First-principles data

Within rSCAN, LiHfPtGa [F-43m] is found to have an electron effective mass of 1.59 m₀.

Within MS-PBEl, SiO2 [No. 4] is found to have an electron effective mass of 0.56 m₀. As measured, SiO2 (amorphous) has an electron mass of 0.5 m_e (film, tunnelling effective mass, thermally grown thin oxide, Fowler-Nordheim tunnelling).

Sr2Se3 [No. 2] was studied in optB88-vdW, where its electron effective mass equals 0.30 m₀.

RbInI4O12 [No. 5] was studied in DFT-PBEsol, where its electron effective mass equals 1.73 m₀.

CsLaCdSe3 [No. 63] was studied in DFT-PBEsol, where its electron effective mass equals 0.25 m₀.

Fr4CdP2 [No. 166] was studied in DFT-HSE06, where its electron effective mass equals 0.23 m₀.

FePSe [No. 14] was studied in DFT-r2SCAN (remark: doubtful: the gap is so narrow that the bands may be inverted), where its electron effective mass equals 1.75 m₀.

Sr3SiO [No. 62] was studied in DFT-PBEsol (remark: doubtful: the gap is so narrow that the bands may be inverted), where its electron effective mass equals 0.11 m₀.

Within DFT-PBEsol, TlGaF6 [R-3] (+3% biaxial strain in the (0001) plane) is found to have an electron effective mass of 0.56 m₀.

Within r2SCAN+D3(BJ), C8H9NOSe [P-1] (at 1.5 GPa) (remark: doubtful) is found to have an electron effective mass of 3.39 m₀.

C2Cl4N3P [No. 63] (-1% uniaxial strain along [001]) was studied in rVV10 (remark: doubtful), where its electron effective mass equals 3.37 m₀.

Within HISS, C4H10Cl2N10Zn [No. 15] (remark: doubtful) is found to have an electron effective mass of 8.20 m₀.

Within HSE06+D3(BJ), C6H3F3 [No. 15] is found to have an electron effective mass of 3.73 m₀.

Within DFT-HSE06, AgHgSI [No. 51] is found to have an electron effective mass of 0.26 m₀.

Cs2HAuI6 [No. 139] was studied in DFT-r2SCAN, where its electron effective mass equals 0.69 m₀.

Within SOGGA, GdLa2O4Cl [No. 123] is found to have an electron effective mass of 0.59 m₀.

Ag2AlGaSTe3 [P1] was studied in DFT-PBEsol, where its electron effective mass equals 0.10 m₀.

CsBrF6 [No. 166] was studied in optB88-vdW, where its electron effective mass equals 1.65 m₀.

double perovskite Ba2ZnWO6 was studied in DFT-r2SCAN, where its electron effective mass equals 1.52 m₀.

Ag3AsS4 [Pmn21] (+4.5% shear strain between [100] and [010]) was studied in DFT-PBEsol (remark: doubtful: the gap is so narrow that the bands may be inverted), where its electron effective mass equals 0.08 m₀.

C10H8N2S [No. 2] was studied in TM, where its electron effective mass equals 2.62 m₀.

Mg2HgSe2Te [No. 8] was studied in optPBE-vdW, where its electron effective mass equals 0.13 m₀.

Li2HgSnSSe3 [Cm] was studied in rev-vdW-DF2, where its electron effective mass equals 0.14 m₀.

Within MS1, C5H6N2O5 [P-1] (remark: doubtful) is found to have an electron effective mass of 6.54 m₀.